1. La-Rh-Zn compound La2RhZn2 (space group C2/m, monoclinic): r²SCAN permittivity at 633 nm (ε1) -6.5, permittivity at 633 nm (ε2) 15
2. filled skutterudite SrRu4Sb12: r²SCAN permittivity at 633 nm (ε1) 27, permittivity at 633 nm (ε2) 15
3. VCr3 (space group Immm): r²SCAN permittivity at 633 nm (ε1) 22, permittivity at 633 nm (ε2) 31
4. La2NiGa (space group P21/m): r²SCAN permittivity at 633 nm (ε1) 1.2, permittivity at 633 nm (ε2) 22
5. Y-Co-Sn compound YCo6Sn6 (space group P6/mmm, hexagonal): r²SCAN permittivity at 633 nm (ε1) 9.7, permittivity at 633 nm (ε2) 20
6. In-Bi compound In3Bi (space group I4/mmm, tetragonal): r2SCAN+rVV10 permittivity at 633 nm (ε1) -31, permittivity at 633 nm (ε2) 25
7. hafnium copper silicide Hf3Cu4Si6 (space group I4/mmm, tetragonal): r²SCAN permittivity at 633 nm (ε1) -0.04, permittivity at 633 nm (ε2) 25
8. lanthanum zinc silicide La8Zn2Si (space group C2/m, monoclinic): r²SCAN permittivity at 633 nm (ε1) -9.9, permittivity at 633 nm (ε2) 24
9. Na-Au-Ga compound NaAuGa3 (space group I4mm, tetragonal): r²SCAN permittivity at 633 nm (ε1) -16, permittivity at 633 nm (ε2) 21
10. strontium calcium zinc germanide SrCaZn2Ge2 (space group P-3m1, trigonal): r²SCAN permittivity at 633 nm (ε1) 13, permittivity at 633 nm (ε2) 31
11. Nb-Zn compound NbZn7 (space group Fm-3m, cubic): r²SCAN permittivity at 633 nm (ε1) 5.3, permittivity at 633 nm (ε2) 15
12. Sc-Zr-Fe-Rh compound ScZrFeRh (space group P4mm, tetragonal): r²SCAN permittivity at 633 nm (ε1) 1.1, permittivity at 633 nm (ε2) 22
13. Y-Mg-Ag compound Y6MgAg5 (space group Immm, orthorhombic): r²SCAN permittivity at 633 nm (ε1) -3.0, permittivity at 633 nm (ε2) 9.3
14. CuHf4N3 (space group R-3m): r²SCAN permittivity at 633 nm (ε1) -9.4, permittivity at 633 nm (ε2) 17
15. RuRh5Pt2 (space group I4/mmm): r²SCAN permittivity at 633 nm (ε1) -33, permittivity at 633 nm (ε2) 32
16. Y6SiSe2S3 (space group C2/m, monoclinic): r²SCAN permittivity at 633 nm (ε1) 0.83, permittivity at 633 nm (ε2) 2.6